With r2SCAN, we obtain for a CsRbCaCl4(100) slab (I4mm, tetragonal) (10.6 Å slab) a surface energy γ of 0.2 J/m^2.

With PBEsol, we obtain for a TiSnS3Se(110) slab (Imm2, orthorhombic) (5.0 Å slab) a surface energy γ of 0.3 J/m^2.

With r2SCAN, we obtain for a CaPt3Si(100) slab (I4mm, tetragonal) (4.0 Å slab) a surface energy γ of 1.4 J/m^2.

With r2SCAN+SOC, we obtain for a Pd5Au4Ag2(010) slab (P-1, triclinic) (14.5 Å slab) (remark: doubtful: it includes the strain energy of another functional's geometry) a surface energy γ of 1.5 J/m^2.

Calculations on a FeCu2Al4(0001) slab (R-3m, rhombohedral) (13.2 Å slab) with PBEsol+SOC (remark: doubtful) yield a surface energy γ of 1.6 J/m^2.

Calculations on the (100) surface of LaCoIrGe2 (I-4m2) (6.1 Å film) with r2SCAN yield a surface energy γ of 1.6 J/m^2.

With HSE06, we obtain for a Ru6Pt(11-20) slab (R-3m, rhombohedral) (6.7 Å slab) (remark: doubtful: it includes the strain energy of another functional's geometry) a surface energy γ of 2.9 J/m^2.

Calculations on a MgHf4N5(100) slab (I4/m, tetragonal) (10.6 Å slab) with HSE06 (remark: doubtful: it includes the strain energy of another functional's geometry) yield a surface energy γ of 2.3 J/m^2.

With HISS, we obtain for a BaLaNO(010) slab (Pca21, orthorhombic) (8.6 Å slab) (remark: doubtful: it includes the strain energy of another functional's geometry) a surface energy γ of 0.5 J/m^2.

Calculations on a ScTiIr(010) slab (Pnma, orthorhombic) (8.6 Å slab) with r2SCAN+SOC (remark: doubtful: it includes the strain energy of another functional's geometry) yield a surface energy γ of 1.9 J/m^2.

Calculations on an ordered Sn0.8Ge0.2Te(11-20) slab (R-3m, rhombohedral) (6.6 Å slab) with HISS (remark: doubtful: it includes the strain energy of another functional's geometry) yield a surface energy γ of 0.4 J/m^2.

Calculations on a Sr3IrN3(0001) slab (P63/m, hexagonal) (7.9 Å slab) with PBEsol yield a surface energy γ of 0.7 J/m^2.

Calculations on the (111) surface of La6In2N (Fm-3m) (17.5 Å film) with r2SCAN+SOC yield a surface energy γ of 0.8 J/m^2.

With r2SCAN, we obtain for a HfCuGe2(100) slab (P4/nmm, tetragonal) (9.4 Å slab) a surface energy γ of 1.8 J/m^2.

Calculations on an UPtSn(10-10) slab (P-62m, hexagonal) (12.6 Å slab) with PBEsol+D3(BJ)-ATM yield a surface energy γ of 2.0 J/m^2.

Calculations on the (001) surface of Sc2TiO5 (Cmcm) (15.0 Å film) with HSE03 (remark: doubtful: it includes the strain energy of another functional's geometry) yield a surface energy γ of 1.2 J/m^2.

With PBEsol, we obtain for an alpha-LiMgN(110) slab (F-43m, cubic) (7.0 Å slab) a surface energy γ of 1.4 J/m^2.

Calculations on a MgMnSi(100) slab (P4/nmm, tetragonal) (9.5 Å slab) with LDA (remark: doubtful: it includes the strain energy of another functional's geometry) yield a surface energy γ of 1.9 J/m^2.

Calculations on a Pd4AuZn5(110) slab (P4/mmm, tetragonal) (8.1 Å slab) with MS-B86bl (remark: doubtful: it includes the strain energy of another functional's geometry) yield a surface energy γ of 1.3 J/m^2.

With PET-OMat-S (machine-learned potential), we obtain for a PdAl4Si(11-20) slab (R-3m, rhombohedral) (4.2 Å slab) a surface energy γ of 1.0 J/m^2.

Calculations on a ZrAu3(100) slab (Pmmn, orthorhombic) (12.0 Å slab) with mBEEF (remark: doubtful: it includes the strain energy of another functional's geometry) yield a surface energy γ of 1.3 J/m^2.

Calculations on a BaZnP(010) slab (C2/m, monoclinic) (12.5 Å slab) with BEEF-vdW (remark: doubtful: it includes the strain energy of another functional's geometry) yield a surface energy γ of 0.6 J/m^2.

Calculations on a Pd4Au4Bi(100) slab (I4/mmm, tetragonal) (8.7 Å slab) with PBEsol yield a surface energy γ of 1.5 J/m^2.

Calculations on a K2TlVSe4(001) slab (I-42m, tetragonal) (7.6 Å slab) with PET-OMat-S (machine-learned potential) yield a surface energy γ of 0.1 J/m^2.